| Crystal | Symmetry | Case | Theory | Remark | Result |
|---|---|---|---|---|---|
| LiZn2GaSe4 | I-42m | Ti substituting for Ga, 1 in 4 | DFT (r2SCAN) | - | total spin moment m_s of the cell 1 μ_B; largest local magnetic moment (spin contribution) 0.864 μ_B |
| zircon-type scandium vanadate | I4_1/amd, #141 | Fe_{V}, with 12.5% iron | DFT-LDA | - | total spin moment m_s of the cell 3 μ_B; largest local magnetic moment (spin contribution) 2.066 μ_B |
| copper antimony disulfide | P-1, #2 | Ni_{Cu} (2-fold site), substituted fraction x = 1/8 | DFT-LDA | doubtful | total spin moment m_s of the cell 0.000 μ_B; largest local magnetic moment (spin contribution) 0.000 μ_B |
| LiSrCuF6 | P312, #149 | Br_{F}, substituted fraction x = 1/18 | r2SCAN+rVV10 | - | total spin moment m_s of the cell 6 μ_B; largest local magnetic moment (spin contribution) 1.236 μ_B |
| POF | P2_1, #4 | Vac_{F}[0], 36 atoms/cell | rVV10 | - | total spin moment m_s of the cell 1 μ_B; largest local magnetic moment (spin contribution) 0.207 μ_B |
| thallium molybdate | C2, #5 | Pb_{Tl} (6-fold site), substituted fraction x = 1/8 | DFT-LDA | doubtful: the moment doesn't fit the electron count, so bands are partly filled on this k-mesh | total spin moment m_s of the cell 0.560 μ_B; largest local magnetic moment (spin contribution) 0.188 μ_B |
| Ba2CaSnSe4 | P2/m, #10 | As_{Se} (next to 3 Ba, 1 Ca and 2 Sn), substituted fraction x = 1/16 | r2SCAN+D3(BJ) | - | total spin moment m_s of the cell 1 μ_B; largest local magnetic moment (spin contribution) 0.185 μ_B |
| BaCuBiTe3 | P-1, #2 | Ti_{Bi}, substituted fraction x = 1/6 | BEEF-vdW | - | total spin moment m_s of the cell 1.001 μ_B; largest local magnetic moment (spin contribution) 0.918 μ_B |
| calcium orthostannate | Pbam, #55 | Mn_{Ca}, substituted fraction x = 1/8 | r2SCAN+rVV10 | - | total spin moment m_s of the cell 5 μ_B; largest local magnetic moment (spin contribution) 4.431 μ_B |
| B7P4AsSb2 | Cm | neutral Sb vacancy (site 1 of 2), 28-atom cell | DFT (PBEsol) | - | total spin moment m_s of the cell 0.920 μ_B; largest local magnetic moment (spin contribution) 0.112 μ_B |
| Y4Al4O11 | Pm, #6 | Zr_{Y} (site 1 of 4), substituted fraction x = 1/8 | DFT (r2SCAN) | - | total spin moment m_s of the cell 1 μ_B; largest local magnetic moment (spin contribution) 0.526 μ_B |
| Cs2VF4 | I4/mmm, #139 | S_{F} (next to 1 V), substituted fraction x = 1/20 | r2SCAN+rVV10 | not the ground state | total spin moment m_s of the cell 14 μ_B |
| Ti4AlN3 | P63/mmc | Ta substituting for Al, 25% Ta | hybrid DFT (HSE06) | doubtful: the k-mesh, or the interpolation on it, may be too coarse | total spin moment m_s of the cell 0.375 μ_B; largest local magnetic moment (spin contribution) 0.152 μ_B |
| TlTaF6 | R-3, #148 | Zn_{Tl}, substituted fraction x = 1/4 | TASK | - | total spin moment m_s of the cell 1 μ_B; largest local magnetic moment (spin contribution) 0.476 μ_B |
| Ir3In7 | Im-3m, #229 | In_{i}[0], 40 atoms/cell | OFR2 | doubtful | total spin moment m_s of the cell 0.499 μ_B; largest local magnetic moment (spin contribution) 0.058 μ_B |
| α-quartz germanium dioxide | - | Mn_{Ge}, substituted fraction x = 1/9 | r2SCAN+rVV10 | - | total spin moment m_s of the cell 3 μ_B; largest local magnetic moment (spin contribution) 2.428 μ_B |
| Ga6P3As2Sb | Pmm2, #25 | Vac_{Ga}[0] (site 3 of 6), 24 atoms/cell | DFT-LDA | doubtful | total spin moment m_s of the cell 0.001 μ_B; largest local magnetic moment (spin contribution) 0.000 μ_B |
| KRhTe2 | R-3m, #166 | Mn_{Rh}, substituted fraction x = 1/7 | DFT (PBEsol) | - | total spin moment m_s of the cell 4 μ_B; largest local magnetic moment (spin contribution) 3.745 μ_B |
| K2NaBP2 | C2/m, #12 | Vac_{Na}[0], 36 atoms/cell | DFT-LDA | doubtful | total spin moment m_s of the cell 0.202 μ_B; largest local magnetic moment (spin contribution) 0.040 μ_B |
| Ca3MoO6 | R-3, #148 | P_{O} (site 1 of 2), substituted fraction x = 1/24 | r2SCAN+D3(BJ) | - | total spin moment m_s of the cell 1 μ_B; largest local magnetic moment (spin contribution) 0.500 μ_B |
| LaTiP2O8 | C2 | N substituting for O (site 4 of 4), 1 in 32 | DFT (r2SCAN) | - | total spin moment m_s of the cell 3 μ_B; largest local magnetic moment (spin contribution) 0.743 μ_B |
| Mo2SSe2Te | - | Sb substituting for Te in a sheet, 12.5% Sb | DFT (r2SCAN) | - | total spin moment m_s of the cell 1 μ_B; largest local magnetic moment (spin contribution) 0.260 μ_B |
| 2H-molybdenum disulfide | P6_3/mmc, #194 | Er_{Mo}, substituted fraction x = 1/8 | rVV10 | doubtful | total spin moment m_s of the cell 0.938 μ_B; largest local magnetic moment (spin contribution) 2.741 μ_B |
| Mg2CdZnSe4 | P3m1, #156 | Vac_{Cd}[0], 32 atoms/cell | DFT-LDA | doubtful | total spin moment m_s of the cell 0.236 μ_B; largest local magnetic moment (spin contribution) 0.115 μ_B |